1. InAsO3 (space group R3m): PBEsol electron effective mass 0.45 electron masses
2. In2Al4Se3S3 (space group Cm, no. 8): r2SCAN+D3(BJ) electron effective mass 0.57 electron masses
3. CsRb3HFBr2 (space group Pm, no. 6): r²SCAN electron effective mass 0.71 electron masses
4. Pb3S2Cl2 (space group C2/m, no. 12): LDA electron effective mass 0.27 electron masses
5. BaSr2Ca2O5 (space group C2/m): SCAN+rVV10 electron effective mass 0.54 electron masses
6. NbMnFeSn (space group F-43m, no. 216): HISS electron effective mass 0.31 electron masses
7. Rb3RhF6 (space group R-3, no. 148): LDA electron effective mass 2.64 electron masses
8. AlGaPBi (space group Cc, no. 9): PBEsol electron effective mass 0.04 electron masses
9. Li2SiTe3 (space group Cc): LDA electron effective mass 0.86 electron masses
10. Mg2HgZn2O5 (space group R3m, no. 160): r²SCAN electron effective mass 0.20 electron masses
11. CsAuO2 (space group C2/m, no. 12): PBEsol+D3(BJ) (remark: doubtful: it relaxed to a cell whose proportions differ from the given one's by over 8%) electron effective mass 1.12 electron masses
12. Ca3Al3Si2NbO14 (space group P321): MGGAC (remark: doubtful) electron effective mass 3.09 electron masses
13. Mg4ZnSSe4 (space group R3m, no. 160): r²SCAN electron effective mass 0.20 electron masses
14. PtClBr3 (space group Cc, no. 9): PBEsol electron effective mass 1.90 electron masses
15. Na2BiInTe4 (space group P2/m, no. 10): HSE12s electron effective mass 0.29 electron masses
16. K2Na2SSe (space group P4mm): LDA electron effective mass 0.25 electron masses
17. Ba6MoWO12 (space group R-3, no. 148): mBEEF electron effective mass 1.83 electron masses
18. Pb2CdSnSe4 (space group R3m, no. 160): optB88-vdW electron effective mass 0.14 electron masses
19. NaInSeTe (space group I212121): r²SCAN electron effective mass 0.23 electron masses
20. CdZn3Se3Te (space group P3m1, no. 156): r²SCAN electron effective mass 0.12 electron masses
21. Bi2SbAsSe2Te4 (space group Pm): r2SCAN+D3(BJ) electron effective mass 0.15 electron masses
22. ordered Mg0.5Cd0.5O (space group R3m, no. 160): PBEsol electron effective mass 0.18 electron masses
23. K2ZnGeO4 (space group I-4, no. 82): BEEF-vdW electron effective mass 0.41 electron masses
24. GaBNP (space group P3m1, no. 156), -1.2% (0001) biaxial strain: LAK electron effective mass 0.24 electron masses
25. ScInW2O8 (space group P-3m1, no. 164): r²SCAN electron effective mass 1.22 electron masses
26. RuAs4 (space group P-1, no. 2): mBEEF electron effective mass 0.44 electron masses
27. Mg2TaN3 (space group C2/c): PBEsol electron effective mass 0.58 electron masses
28. LiZrRuSb (space group F-43m, no. 216): r²SCAN electron effective mass 0.52 electron masses
29. BaMgTe2 (space group R3m, no. 160): r²SCAN (remark: doubtful) electron effective mass 0.60 electron masses
30. Ag2SeI4 (space group I4/m, no. 87): GFN1-xTB (tight binding) electron effective mass 0.57 electron masses
31. Al2SeSH2 (space group P1): rVV10 (remark: doubtful) electron effective mass 0.67 electron masses
32. BaAu2SiTe3Se (space group Cm, no. 8): LDA (remark: doubtful: the gap is so narrow that the bands may be inverted) electron effective mass 0.08 electron masses